First-principles data

Formula	Case	Method	Remark	Result
a free-standing (111) film of 5 cation layers cut from rhombohedral (R3) HfO2	indexed on a 5.1 × 5.1 × 5.1 Å cell, at +1.5% biaxial strain, bare, faces named by its polarization as cut	r2SCAN+rVV10	not checked against measurements; the film left that phase as it relaxed, and what it became depends on the search	average metal–oxygen bond distance for O bonded to 2 cations at the positively poled surface 2.01 angstrom; mean Bader partial charge on oxygen atoms bridging 2 cations at the face toward which the polarization points -1.28 e; average metal–oxygen bond distance for O bonded to 3 cations at the positively poled surface 2.17 angstrom; mean Bader partial charge on oxygen atoms bridging 3 cations at the face toward which the polarization points -1.34 e; average metal–oxygen bond distance for O bonded to 4 cations at the positively poled surface 2.17 angstrom; mean Bader partial charge on oxygen atoms bridging 4 cations at the face toward which the polarization points -1.34 e
CH2NH on Ru(10-15)	-	r2SCAN+rVV10//rev-vdW-DF2	the same calculation in rev-vdW-DF2 missed its lab check	energy of adsorption (negative = exothermic) -2.60 eV; formation energy relative to CH4(g), NH3(g) and H2(g) 0.08 eV
interstitial H near the interface of HfO2/SiO2 on Si(110)	1.7 Å into the amorphous SiO2 from interface 4, the lower (110) face of Si against SiO2, bonded to 1 O at charge +1, bonded to 2 Hf at charge -1	HISS	one site in one model; the H stays a proton, with its electrons on the stack's own atoms; a charge may be bound only by the small cell; its depth differs with its charge; the same calculation in HSE06 missed its lab check	effective U for charge state 0 -1.24 eV
gas-phase dissociation GeMe3(OAc) → GeMe3 + OAc	-	r2SCAN-D4//ωB97X-D3(BJ)	not checked against measurements	BDE(0 K) 4.04 eV